{"formula": "Ag2S2O7", "sg": "P-1, triclinic", "case": "Zn substituting for Ag (5-fold site), sublattice concentration 1/8", "xc": "HSE06", "calculated widest gap near the Fermi level [eV]": 2.789, "calculated gap between filled and empty levels [eV]": 0.000}
{"formula": "Al3CuSc2YGe2", "sg": "Amm2, orthorhombic", "xc": "PET-MAD-S 1.6 (machine-learned potential)", "formation energy [eV per atom]": -0.70}
{"formula": "Ti2Hf3S10", "sg": "C2/m, monoclinic", "xc": "HSE06+D3(BJ)", "calculated smallest direct gap [eV]": 1.264}
{"formula": "Co5Mo", "sg": "P-62m, hexagonal", "case": "(10-10) facet, 7.5 Å thin film", "xc": "HSEsol", "work function [eV]": 4.63}
{"formula": "CrMgRbF6", "sg": "P312, trigonal", "case": "K substituting for Rb, 16.7% K-doped", "xc": "r²SCAN+rVV10", "net spin moment of the cell [μB]": 18, "largest spin moment on one atom [μB]": 2.552}
{"formula": "IrPTe", "sg": "P21/c, monoclinic", "xc": "N12-SX", "calculated smallest direct gap [eV]": 1.917, "hole mass (harmonic mean over directions) [m_e]": 0.339}
{"formula": "NiMn2Cr", "sg": "Fm-3m, cubic", "case": "(110) facet, 8.0 Å thin film", "xc": "rMS-RPBEl", "remark": "doubtful", "net magnetic moment [μB per atom]": 1.17}
{"formula": "Nb13Ti3", "sg": "Amm2, orthorhombic", "case": "Sc substituting for Ti (next to 12 Nb and 2 Ti), sublattice concentration 1/6", "xc": "MACE-MPA-0 (machine-learned potential)", "substitution energy [eV]": 0.35}
{"formula": "Ag2La4As4SO", "sg": "Cm, monoclinic", "xc": "HSE06", "density [g/cm³]": 6.384, "mean distance to the nearest neighbour [Å]": 2.558, "lattice constant a [Å]": 16.04, "lattice constant b [Å]": 4.447, "lattice constant c [Å]": 11.28, "β of the conventional cell [°]": 133.7}
{"formula": "CdPb2S3", "sg": "Immm, orthorhombic", "case": "(100) facet, 4.0 Å thin film", "xc": "WC", "remark": "doubtful: it includes the strain energy of another functional's geometry", "surface energy [J/m²]": 0.36}
{"formula": "ZnZr3O", "sg": "Cmcm, orthorhombic", "xc": "SevenNet-0 (machine-learned potential)", "remark": "without LO-TO splitting", "highest zone-center phonon frequency [cm⁻¹]": 402}
{"formula": "NbTaN", "sg": "P-3m1, trigonal", "xc": "PBEsol", "lowest optical phonon at the zone centre (negative if imaginary) [cm⁻¹]": 71.09}
{"formula": "Cd4GeSe6", "sg": "Cc, monoclinic", "xc": "r2SCAN", "calculated widest gap near the Fermi level [eV]": 1.222, "calculated gap between filled and empty levels [eV]": 1.222, "observed": "band gap = 1.77 eV (single crystal, direct, photocurrent quantum yield spectra)"}
{"formula": "InAgSe2", "sg": "R-3m, rhombohedral", "case": "Be substituting for In, sublattice concentration 1/7", "xc": "r2SCAN", "lattice constant a [Å]": 3.959, "lattice constant c [Å]": 19.99, "mean distance from the doped site to its 6 nearest neighbours [Å]": 2.668, "change in volume per atom [%]": -0.535}
{"formula": "Ga2Se2Te", "sg": "I41md, tetragonal", "case": "Hg substituting for Ga, sublattice concentration 1/16", "xc": "HISS", "calculated widest gap near the Fermi level [eV]": 2.361, "net spin moment of the cell [μB]": 1, "largest spin moment on one atom [μB]": 0.293}
{"formula": "Zn3HgCdTe5", "sg": "Cm, monoclinic", "xc": "Stillinger-Weber (force field)", "shear modulus (Hill average) [GPa]": 18.75, "Young's modulus (Hill average) [GPa]": 49.81, "Poisson's ratio (Hill average)": 0.328, "longitudinal speed of sound in a polycrystal [km/s]": 3.423, "transverse speed of sound in a polycrystal [km/s]": 1.731, "elastic Debye temperature [K]": 185.1}
{"formula": "2H-SnS2", "case": "free-standing 2D crystal, 1-layer slab", "xc": "r²SCAN+D3(BJ)", "electron affinity [eV]": 5.12, "observed": "SnS2 (P-3m1): electron affinity = 4.2 eV"}
{"formula": "InVNbC", "sg": "P-3m1, trigonal", "case": "Ga substituting for In, 25% Ga-doped", "xc": "LDA", "density of states within about 0.4 eV of the Fermi level [states/eV per atom]": 0.584}
{"formula": "D019 Co3Mo", "case": "In substituting for Mo, sublattice concentration 1/6", "xc": "r²SCAN-L", "density of states within about 0.4 eV of the Fermi level [states/eV per atom]": 0.960, "spin polarisation near the Fermi level [%]": -15.38, "net spin moment of the cell [μB]": 8.536, "largest spin moment on one atom [μB]": 0.628}
{"formula": "Al3In3N2As4", "sg": "P3m1, trigonal", "case": "Ge substituting for As (site 3 of 4), sublattice concentration 1/12", "xc": "TM", "density of states within about 0.4 eV of the Fermi level [states/eV per atom]": 0.126}
{"formula": "AuAg5La2Ca", "sg": "Amm2, orthorhombic", "xc": "PBEsol", "calculated band gap [eV]": 0.00}
{"formula": "GaIn2As2Sb", "sg": "I-4m2, tetragonal", "xc": "MACE-MPA-0 (machine-learned potential)", "shear modulus (Hill average) [GPa]": 21.00, "Young's modulus (Hill average) [GPa]": 55.08, "elastic constant C11 [GPa]": 79.85, "elastic constant C12 [GPa]": 23.40, "elastic constant C13 [GPa]": 41.14, "elastic constant C33 [GPa]": 66.81}
{"formula": "Sc4MgCaO8", "sg": "R3m, rhombohedral", "case": "Ti substituting for Sc (4-fold site), sublattice concentration 1/16", "xc": "MS1", "remark": "doubtful: it includes the strain energy of another functional's geometry", "substitution energy [eV]": 2.29}
{"formula": "CoRuLaB2", "sg": "I-4m2, tetragonal", "case": "(100) facet, 7.5 Å thin film", "xc": "HSE06", "density of states within about 0.2 eV of the Fermi level [states/eV per atom]": 0.354}
{"formula": "CuNi7Co6", "sg": "P3m1, trigonal", "case": "Zn substituting for Co (site 1 of 6), 16.7% Zn-doped", "xc": "BLYP", "density of states within about 0.4 eV of the Fermi level [states/eV per atom]": 1.198, "spin polarisation near the Fermi level [%]": -58.92, "net spin moment of the cell [μB]": 11.94, "largest spin moment on one atom [μB]": 1.762}
{"formula": "orthorhombic NbSrO3", "xc": "HSE06", "density of states within about 0.4 eV of the Fermi level [states/eV per atom]": 0.237}
{"formula": "Pt4Y5", "sg": "C2/m, monoclinic", "xc": "optB86b-vdW", "density of states within about 0.4 eV of the Fermi level [states/eV per atom]": 0.727}
{"formula": "IrLi2Na2O4", "sg": "C2/m, monoclinic", "case": "(001) facet, 12.0 Å thin film", "xc": "r²SCAN+rVV10", "largest spin moment on one atom [μB]": 0.536}
{"formula": "ReRb2Cl6", "sg": "Fm-3m, cubic", "case": "(111) facet, 23.0 Å thin film", "xc": "HSE06", "remark": "not the ground state", "ionization potential [eV]": 6.53}
{"formula": "BSiPN4", "sg": "R3, rhombohedral", "case": "neutral B vacancy defect, 56 atoms per supercell", "xc": "WC", "remark": "doubtful: the moment doesn't fit the electron count, so bands are partly filled on this k-mesh", "calculated widest gap near the Fermi level [eV]": 3.423, "calculated gap between filled and empty levels [eV]": 0.000}
{"formula": "Ga5Al3P5As3", "sg": "P1", "case": "neutral Ga vacancy (site 3 of 5), 32-atom cell", "xc": "LDA", "remark": "doubtful: the moment doesn't fit the electron count, so bands are partly filled on this k-mesh", "net spin moment of the cell [μB]": 0.618, "largest spin moment on one atom [μB]": 0.163}
{"formula": "Hg4MgSTe4", "sg": "I-4m2, tetragonal", "case": "(100) facet, 6.8 Å thin film", "xc": "N12-SX", "calculated band gap [eV]": 1.32}